First-principles data

With r²SCAN+D3(BJ), we obtain for C<sub>18</sub>H<sub>10</sub>Te<sub>2</sub> [P2<sub>1</sub>/c, monoclinic] a formation energy of 0.06 eV per atom.